DFT results

When gaseous Mo(OMe)3⁻ (triplet, anion of: trimethoxomolybdenum) is calculated with ωB97X-D3(BJ), the Mo Hirshfeld charge is 0.23 e, the Hirshfeld charge on each methoxy ligand is -0.41 e, the net Hirshfeld spin population at the Mo site is 1.79 and the Hirshfeld spin population on each methoxy ligand is 0.07. We ran r2SCAN+rVV10 on TiO2 in the rutile structure with Gd on 2 of the Ti sites and 1 O site left vacant in 12 formula units (lowest-energy configuration found, relaxed to zero stress, space group P1, parent rutile axes with a ≤ b) (remark: not checked against measurements; the rutile cell is partly reconstructed; the rutile cell can't hold a distortion that may lower it; the cell is polar, so this may be a frozen ferroelectric's response; undoped rutile TiO2 comes out much too soft; includes local shifts around the defects) and found that its point-charge polarization with formal ionic charges is 12.8 μC cm⁻². When the reaction Mo(CO)6 → Mo(CO)5* + CO at a full inhibitor layer of trichloro(propyl)silane (bound by Si(nPr)Cl3 + H* → SiC3H7Cl2* + HCl; 2.7 per nm²), less one molecule per cell, on amorphous Al2O3 film surface with an areal OH density of 7.2/nm² (10 Pa gas pressure, 1.11 nm² cell) is calculated with transition-state theory on HSE06-D3(BJ)//r2SCAN+rVV10 (remark: not checked against measurements; an unconfirmed saddle; one patch of a glass that a learned potential made; the slab has a lower form; with estimated vibrations), the Arrhenius parameter E_a for the rate constant from the adsorbed state at 250 °C is 1.53 eV, the lg(k/s⁻¹) for the reaction starting from the adsorbed state, 250 °C is -3.0, the common logarithm of the rate coefficient for the reverse process (per second) at 250 °C is 6.5 and the log10 of the probability of reaction per gas-surface collision at 250 °C is -11.6. When Cl adsorbed on clean Ag(100), coverage 6.0 nm⁻² (simulation cell with a 1.33 nm² cross-section parallel to the surface) is calculated with RPBE//r2SCAN+rVV10 (remark: r2SCAN+rVV10 missed its lab check on level shifts), the electron work function is 5.73 eV and the work function change upon surface modification is 1.68 eV. When BH* dissociation to B* and H* on the Mo(110) surface is calculated with rev-vdW-DF2 (remark: not checked against measurements), the ΔE_rxn (species adsorbed separately) is -0.02 eV. We ran ωB97M-V//ωB97X-D3(BJ) on the gas-phase dissociative electron attachment e⁻ + SO2F → SO2 + F⁻ (remark: not checked against measurements) and found that its thermochemical threshold at 0 K is -1.56 eV. When Pt on Ge's site in diamond-cubic Ge (Fd-3m) is calculated with DD-RSH-CAM (remark: an unsure finite-size correction; unreliable, as a larger cell changes the relaxation energy greatly; this method missed its lab check on levels), the average phonon energy for hole capture in charge state -1 is 22 meV. We ran rev-vdW-DF2//r2SCAN+rVV10 on the reaction [C4H10O3P]H* + Hf(NMe2)4 → [C4H10O3P]Hf(NMe2)3* + HNMe2 (Hf(NMe2)4 = tetrakis(dimethylamido)hafnium) at a full inhibitor layer of butylphosphonic acid (bound by BuPO3H2 + OH* → PC4H10O3* + H2O; 3.4 per nm²) on amorphous TiO2 with 4.1 OH per nm² (1.46 nm² cell) (remark: not checked against measurements; one patch of a glass that a learned potential made; the separated products may be too high) and found that its ΔE_rxn (separated reactants → separated products) is -1.46 eV. When gaseous SnCl3I (name: trichloroiodotin) is calculated with ωB97X-D3(BJ), the center-to-ligand Sn-Cl separation is 2.284 Å, the internuclear separation R(Sn–I) is 2.592 Å, the angle between two Sn–Cl bonds is 108 deg and the Cl-Sn-I bond angle is 111 deg. When Ga2O3 (C2/m, monoclinic) (β-Ga2O3 structure, b < c < a, β = 104°, uniaxial tensile stress along [010]) is calculated with GGA-PBEsol (remark: not checked against measurements; in r2SCAN an instability sets in before the peak), the critical engineering strain ε_c at peak tensile stress is 16.1 %. We ran r²SCAN on an O atom (bonded to 2 Ga and 1 Zn at 1.83 to 1.96 Å) in amorphous In-Ga-Zn oxide (In:Ga:Zn = 4:2:3) (defect-free, quenched sample 2) (remark: such values missed their lab check; a learned potential made the glass) and found that its nuclear quadrupole coupling constant C_Q of ¹⁷O is 5.68 MHz and its electric-field-gradient (EFG) asymmetry η is 0.81. We ran LAK ΔSCF on r2SCAN geometries on a Zn atom (neighbours O at 1.96, 1.97, 2.01 and 2.05 Å; nearest metal Ga at 2.91 Å; 2.12 Å from the defect) at an O vacancy (charge +2; the missing O was bonded to 2 In and 2 Zn; nearest metals Zn at 1.8 Å, Zn at 2.1 Å, In at 2.3 Å, In at 2.7 Å and Ga at 3.3 Å) in amorphous In-Ga-Zn oxide (In:Ga:Zn = 2:1:1) (remark: not checked against measurements; a learned potential made the glass; includes a lasting rearrangement of the glass; without the cell's charged background, about 0.2 eV higher per unit of positive charge) and found that its Zn 2p BE shift vs. mean Zn BE of the defect-free film is 0.27 eV. When Be2Ta3 (P4/mbm, tetragonal) is calculated with RPBE (remark: not checked against measurements; the phonons aren't converged), the (ρ₀λ)_a, constant mean free path is 11.8 ×10⁻¹⁶ Ω m², the (ρ₀λ)_c, constant mean free path is 7.16 ×10⁻¹⁶ Ω m² and the ρλ averaged over directions at constant λ is 9.71 ×10⁻¹⁶ Ω m². When Co_5 on clean MgO(100) (minimum-energy configuration found, non-reacted with the surface) is calculated with GGA-PBEsol (remark: the same calculation in r2SCAN+rVV10 missed its lab check), the E_b/n relative to isolated adatoms (positive = attractive) is 1.90 eV, the E_detach (one atom to an isolated adatom) is 2.27 eV, the energy per metal atom referenced to the bulk phase of the metal is 2.36 eV, the E_b/n relative to isolated gas-phase atoms (positive = bound) is 3.46 eV and the energy required to break up into separate 3- and 2-atom clusters on the surface is 2.68 eV. We ran RPBE ΔSCF on r2SCAN+rVV10 geometries on a C atom (bonded to 2 H and 2 C; C-C 1.50 to 1.53 Å; one of 2 alike) of gaseous cyclohexene (molecule in vacuo) and found that its carbon 1s ionisation energy referred to the vacuum level and calibrated against one measured line is 290.46 eV and its C 1s CLS relative to C coordinated to 4 H in an isolated CH4 molecule is -0.38 eV. We ran ωB97M-V/SMD//B3LYP-D4 on the intermediate in the aqueous cleavage of the Si-N bond of Si(OH)3-NHCH3 (a cluster model of SiCN) by HF with H3O⁺ (3 further explicit waters, etchant at 1 mol/L, its parts already together, associative path; at this point: adduct) and found that its Si-N Wiberg bond order (bond to the leaving group) is 0.42, its q_IAO(central Si) is 1.91 e, its IAO-derived partial atomic charge on the N being displaced is -0.62 e and its Wiberg bond index of the newly formed Si–F bond is 0.52.